Calculated properties

Si: silicon with 2 N, 1 Si and 1 H added, in charge state +1, structure cd9c04 by PBEsol → relative energy (starting structure = 0) -0.45 eV